Simulation summary

HSE06 on r²SCAN geometries predicts that an O atom (bonded to 2 In, 1 Ga and 1 Zn; 3.34 Å from the defect) at an O vacancy (charge 0; the missing O was bonded to 3 In and 1 Ga; nearest metals In at 1.5 Å, In at 2.1 Å, In at 2.4 Å, Ga at 2.8 Å and In at 3.7 Å) in amorphous InGaZnO4 (cooled at 270 K/ps) (remark: such values missed their lab check; a learned potential made the glass) has a nuclear quadrupole coupling constant C_Q of ¹⁷O of 3.40 MHz.
r²SCAN+rVV10 gives the band of the antisymmetric C-H stretch of CH3 bonded to C (2 modes per cell) at the reacting site after the step O-H* + Si(nPr)(OMe)3 → O-Si(nPr)(OMe)2* + MeOH on OH-terminated amorphous SiO2 (4.1 OH nm⁻²) (slab model with a cell area of 1.5 nm²) (remark: one small patch, and a learned potential made the glass; the product may have lower forms) a mean length of the bonds involved in the stretch of 1.093 Å and an axial component of the bond's Cartesian interatomic force constant of 29.7 eV/Å².